- Fe:ZrO₂ in the antipolar Pbca phase, 12.5 cation% Fe, with compensating V_O on 3.12% of O sites, σ = 0, single SQS configuration, Zr₂₈Fe₄O₆₂: DFT-r2SCAN (remark: not checked against measurements) relative energy with respect to the ferroelectric Pca2_1 phase 13.0 meV per formula unit
- (111)-oriented bixbyite In₂O₃ with a hydroxylated surface (bridging OH: 3.4 nm⁻²), band of the bend of OH bonded to three In (the higher in wavenumber of 2 such; one mode per cell) at the reacting site after the step O-H* + MoO2Cl2 → O-MoO2Cl* + HCl, cell area 1.8 nm²: DFT-PBEsol (remark: not checked against measurements; noisy force constants; the product may have lower forms) IIR per cell (E ⊥ surface) 0.0 km/mol
- CH3Br adsorbed on Si-terminated tetragonal WSi2(112): detailed balance with unit sticking on optB88-vdW//rev-vdW-DF2 (remark: the same calculation in rev-vdW-DF2 missed its lab check on binding energies) log10(k_des/s⁻¹) at 200 °C 10.2, log10(k_des/s⁻¹) at 300 °C 10.9, log10(k_des/s⁻¹) at 400 °C 11.3
- low-density non-crystalline InGaZnO₄ (mass density 4.75 g/cm³), Ga atom (bonded to 4 O; 3.15 Å from the defect) at interstitial H (charge +1; as a hydroxyl; nearest metals Ga at 2.4 Å, Zn at 2.6 Å, Ga at 3.2 Å, In at 3.2 Å and Ga at 3.4 Å): LAK on r2SCAN geometries (remark: such values missed their lab check; a learned potential made the glass; includes a lasting rearrangement of the glass) C_Q (e²qQ/h) of ⁷¹Ga -8.1 MHz